Relaxed structures from a DFT study of Hf on Zr's site next to Ti on Zr's site in ZrO2 (P21/c)

They can include metastable forms, forms that only their symmetry keeps from distorting, and reference structures, such as a clean host or a free molecule. Many lattices were held, and may come from another functional. Learned potentials proposed many of the starting structures, and made any amorphous part.

A supercell with the defect (1 Hf, 96 O, 1 Ti and 46 Zr atoms, charge -1, net moment 1 μB), relaxed in HSE06:
144
Lattice="-4.2917 -10.4497 -5.2508 4.2917 -10.4497 5.2508 -11.1685 5.2249 5.2802" pbc="T T T"
Zr -3.388 -10.21 -3.753
O -4.95 -9.108 -2.737
O -4.496 -11.797 -2.503
O -4.49 -6.57 -2.495
O -2.605 -14.783 -1.832
O -7.773 -9.551 -1.82
O -2.613 -9.541 -1.846
O -2.614 -4.324 -1.831
Zr -6.058 -10.673 -1.519
Zr -6.059 -5.451 -1.523
Zr -3.804 -13.296 -1.104
Zr -8.976 -8.055 -1.083
Zr -3.816 -8.062 -1.096
O -2.114 -17.388 -0.786
O -7.255 -12.165 -0.784
O -2.104 -12.16 -0.795
O -12.412 -6.947 -0.771
O -7.263 -6.936 -0.778
O -2.107 -6.937 -0.784
O -0.256 -19.64 -0.107
O -5.375 -14.408 -0.119
O -0.224 -14.403 -0.131
O -10.537 -9.186 -0.104
O -5.381 -9.181 -0.114
O -0.228 -9.176 -0.129
O -10.532 -3.954 -0.109
O -5.372 -3.954 -0.119
O -0.225 -3.955 -0.125
O -4.925 -11.719 0.133
O -10.084 -6.494 0.149
O -4.93 -6.496 0.134
O -3.046 -13.96 0.795
O -8.208 -8.734 0.808
O -3.045 -8.742 0.794
O -13.387 -3.489 0.794
O -8.196 -3.518 0.801
O -3.043 -3.507 0.798
Zr -1.311 -18.077 1.083
Zr -6.49 -12.84 1.113
Zr -1.336 -12.841 1.1
Zr -11.645 -7.614 1.124
Zr -6.502 -7.618 1.117
Zr -1.335 -7.618 1.104
Zr -11.674 -2.387 1.095
Zr -6.49 -2.39 1.11
Zr -1.332 -2.382 1.096
Zr -4.238 -15.461 1.537
Zr 0.905 -15.457 1.514
Zr -4.251 -10.229 1.539
Zr 0.918 -10.227 1.528
Zr -9.404 -5 1.541
Zr -4.245 -5.002 1.531
Zr 0.921 -5.005 1.535
Zr -4.243 0.228 1.536
Zr -9.406 -10.247 1.554
O -2.531 -16.576 1.842
O -2.537 -11.35 1.842
O -7.677 -11.34 1.841
O -12.837 -6.112 1.848
O -2.538 -6.127 1.841
O -2.537 -0.897 1.842
O -7.693 -6.124 1.857
O -7.69 -0.903 1.852
O -5.805 -14.33 2.511
O -0.654 -14.332 2.5
O -10.965 -9.11 2.524
O -5.804 -9.097 2.514
O -0.657 -9.11 2.504
O -10.967 -3.882 2.517
O -5.81 -3.882 2.512
O -0.652 -3.886 2.504
O -5.813 1.346 2.517
O -5.365 -17.013 2.764
O -10.495 -11.808 2.763
O -5.354 -11.793 2.765
O -0.206 -11.795 2.753
O -10.513 -6.568 2.775
O -5.36 -6.562 2.767
O -0.209 -6.572 2.756
O -10.513 -1.341 2.775
O -5.358 -1.343 2.762
O -8.646 -14.761 3.427
O -3.474 -14.774 3.425
O -3.478 -9.55 3.429
O 1.674 -9.559 3.426
O -8.633 -9.543 3.433
O -8.632 -4.322 3.436
O -3.476 -4.327 3.42
O -8.635 0.893 3.437
Zr -6.961 -15.874 3.737
Zr -1.769 -10.672 3.734
Zr -12.079 -5.44 3.745
Zr -6.923 -5.446 3.75
Zr -1.771 -5.45 3.735
Zr -6.927 -0.229 3.748
Zr -12.037 -10.714 3.755
Zr -6.947 -10.698 3.756
Zr -12.076 -0.223 3.755
Ti -9.808 -13.299 4.226
Zr -4.679 -13.286 4.163
Zr 0.496 -13.276 4.153
Zr -9.832 -8.061 4.173
Zr -4.685 -8.062 4.169
Zr 0.481 -8.065 4.159
Zr -9.827 -2.83 4.175
Zr -4.674 -2.835 4.164
Zr -9.834 2.392 4.173
O -8.12 -12.156 4.482
O -2.966 -12.163 4.472
O 2.199 -12.148 4.461
O -8.125 -6.932 4.486
O -2.971 -6.939 4.473
O -8.119 -1.714 4.489
O -6.245 -9.186 5.149
O -1.094 -9.181 5.135
O -6.24 -3.951 5.145
O -10.944 -11.709 5.412
O -5.78 -11.725 5.397
O -0.634 -11.716 5.385
O -10.943 -6.491 5.404
O -5.794 -6.494 5.398
O -0.641 -6.496 5.386
O -10.942 -1.269 5.408
O -5.783 -1.276 5.388
O -10.935 3.959 5.393
O -3.902 -3.511 6.044
O -9.063 -8.735 6.066
O -3.912 -8.738 6.06
O 1.237 -8.732 6.051
O -9.068 -3.51 6.071
O -9.063 1.712 6.068
Zr -7.355 -7.608 6.381
Zr -2.206 -7.61 6.37
Zr -7.336 -2.404 6.403
Zr -5.112 -10.233 6.795
Zr -5.116 -4.978 6.821
O -8.552 -11.344 7.118
O -8.548 -6.12 7.122
O -3.406 -6.122 7.101
O -8.552 -0.915 7.119
O -6.674 -9.107 7.776
O -6.71 -3.915 7.773
O -6.224 -6.569 8.033
Hf -7.754 -5.41 9.004
